GeInSbTe4 (I-4m2)
functional: GGA-PBE
remark: doubtful
near-Fermi-level density of states (DOS, window half-width ≈ 0.2 eV): 0.321 states/eV per atom

monoclinic Nb3TaAsP3 (No. 8), under biaxial strain of +3% in the (001) plane, other dimensions fixed
functional: vdW-DF
remark: doubtful
near-Fermi-level density of states (DOS, window half-width ≈ 0.2 eV): 0.162 states/eV per atom

NbPtSe4 (P2/m)
functional: r2SCAN+rVV10
near-Fermi-level density of states (DOS, window half-width ≈ 0.2 eV): 0.548 states/eV per atom

tetragonal CdCu2GeO4 (No. 107), in the Cu2CdSnO4 lattice
functional: MS2
near-Fermi-level density of states (DOS, window half-width ≈ 0.2 eV): 0.384 states/eV per atom

trigonal NbTaCN (No. 156)
functional: AM05
near-Fermi-level density of states (DOS, window half-width ≈ 0.2 eV): 0.519 states/eV per atom
avg. Fermi velocity vF: 3.758 10⁵ m/s

trigonal Mo2W (No. 164), in the NbMo2 lattice
functional: GGA-PBE
near-Fermi-level density of states (DOS, window half-width ≈ 0.2 eV): 0.574 states/eV per atom

VSnPtSe6 (P3m1), +1.5% uniaxial strain along [11-20]
functional: rev-vdW-DF2
near-Fermi-level density of states (DOS, window half-width ≈ 0.2 eV): 0.372 states/eV per atom
spin polarization ratio near the Fermi energy: 69.88 %
maximum local spin moment: 1.439 μ_B
energy relative to the unstrained structure: 1.151 meV atom⁻¹
uniaxial stress (tension positive): 1.129 GPa

tetragonal ZrHfN2 (No. 123), in the HfTiN2 lattice
functional: RPBE
near-Fermi-level density of states (DOS, window half-width ≈ 0.2 eV): 0.292 states/eV per atom
avg. Fermi velocity vF: 10.48 10⁵ m/s